Calculated properties

Task: estimate the HSE06 result for the (010) surface of MnP-type IrSi (Pnma) (8.1 Å film).
Answer: calculated bandgap 0.00 eV

Q: What does PBEsol give for SnCu2S3 (Cm, No. 8) (remark: doubtful: it relaxed to a cell whose proportions differ from the given one's by over 8%)?
A: The calculated bandgap is 0.00 eV.

Task: estimate the r2SCAN result for a (100)-oriented surface of Zn4STe3 (I-42m, No. 121) (thickness t = 8.8 Å).
Answer: calculated bandgap 1.07 eV

Task: estimate the HISS result for a (11-20)-oriented surface of Mo3W2Nb4 (P-3m1, No. 164) (thickness t = 6.8 Å).
Answer: calculated bandgap 0.00 eV

Q: What does HSE06 give for a (10-11)-oriented surface of Cu2YMg4 (R-3m, No. 166) (thickness t = 12.2 Å)?
A: The calculated bandgap is 0.00 eV.

Task: estimate the HSE06 result for a (001)-oriented surface of SnF3 (Fm-3m, No. 225) (thickness t = 13.0 Å).
Answer: calculated bandgap 4.02 eV

Q: What does EV93 give for Ca3N2 (C2/m, No. 12)?
A: The calculated bandgap is 1.72 eV.
When Ca3N2 (α, anti-bixbyite, Ia-3) is measured, the band gap is 1.55 eV.

Task: estimate the r2SCAN result for a (110) film of LaYInGa (about 8 Å thick).
Answer: calculated bandgap 0.00 eV

Task: estimate the HSE12 result for Pb5STe4 (Immm, No. 71).
Answer: calculated bandgap 1.12 eV

Task: estimate the HLE17 result for wurtzite GaAs (P63mc).
Answer: calculated bandgap 0.55 eV
When GaAs (sphalerite, F-43m) is measured, the band gap is 1.43 eV (at Γ).

Q: What does PBEsol give for the (100) surface of beta-TaNO (P21/c) (14.7 Å film)?
A: The calculated bandgap is 1.60 eV.
Measurements on bulk TaNO (P21/c) find a band gap of 2.5 eV.

Task: estimate the PBEsol result for Au2Sr2Sb (P4/mbm, No. 127).
Answer: calculated bandgap 0.00 eV

Q: What does LDA give for Ba2ZnBi2 (Cmc21)?
A: The calculated bandgap is 0.00 eV.

Task: estimate the HSEsol result for a slab cut parallel to the (110) plane of PtIrGe4 (t ≈ 8 Å, outermost Ir atoms replaced with Pd).
Answer: calculated bandgap 0.00 eV

Task: estimate the PBEsol result for a (110)-oriented surface of AgAuScY (P4mm, No. 99) (thickness t = 4.9 Å).
Answer: calculated bandgap 0.00 eV

Q: What does HSE06+D3 give for SnSiS2Se2 (P1, No. 1)?
A: The calculated bandgap is 0.92 eV.

Task: estimate the HSE06 result for a (0001)-oriented surface of AlPdMg2 (P63/mmc, No. 194) (thickness t = 4.3 Å).
Answer: calculated bandgap 0.00 eV

Task: estimate the r2SCAN result for the (001) surface of La2Au (Pnma) (18.8 Å film).
Answer: calculated bandgap 0.00 eV

Q: What does vdW-DF-cx give for SiGeC2 (Cm, No. 8)?
A: The calculated bandgap is 1.99 eV.

Task: estimate the GW (G0W0 from PBEsol) result for a slab cut parallel to the (110) plane of MgF2 (t ≈ 10 Å, outermost F atoms replaced with Br).
Answer: calculated bandgap 4.46 eV

Task: estimate the PBEsol result for a (110)-oriented surface of Co2Fe3 (P4/mmm, No. 123) (thickness t = 5.9 Å).
Answer: calculated bandgap 0.00 eV

Q: What does MS0 give for a (100)-oriented surface of GaMnNi2 (I4/mmm, No. 139) (thickness t = 3.7 Å)?
A: The calculated bandgap is 0.00 eV.
In experiments on bulk GaMnNi2 (phase not stated), the band gap is 0 eV (metallic, no gap).

Q: What does PBEsol give for a (110)-oriented surface of MoW2Nb2 (Fmm2, No. 42) (thickness t = 5.2 Å)?
A: The calculated bandgap is 0.00 eV.

Task: estimate the HSE06 result for MoW3 (I4/mmm, No. 139).
Answer: calculated bandgap 0.00 eV

Q: What does r2SCAN give for a (100)-oriented surface of Zn2BeMgO4 (I-42m, No. 121) (thickness t = 8.8 Å)?
A: The calculated bandgap is 1.17 eV.

Task: estimate the HSE06 result for the (100) surface of La5Se4S (I4/mmm) (4.2 Å film).
Answer: calculated bandgap 0.00 eV

Q: What does PBEsol give for the (110) surface of MgZnTe2 (I-42d) (20.0 Å film)?
A: The calculated bandgap is 1.97 eV.

Q: What does PBEsol give for MgP2 (Pna21)?
A: The calculated bandgap is 1.21 eV.

Task: estimate the PBEsol result for Sc4As3S (Cmmm).
Answer: calculated bandgap 0.00 eV

Q: What does HSE06 give for Sn2ZnAu3Sc3 (Amm2, No. 38)?
A: The calculated bandgap is 0.00 eV.

Task: estimate the PBEsol result for ZrTi3Mn2 (P4/mmm).
Answer: calculated bandgap 0.00 eV

Q: What does r2SCAN+SOC give for a (010)-oriented surface of CuCsAs (C2/m, No. 12) (thickness t = 6.2 Å) (remark: doubtful: the gap is so narrow that the bands may be crossed or inverted)?
A: The calculated bandgap is 0.14 eV.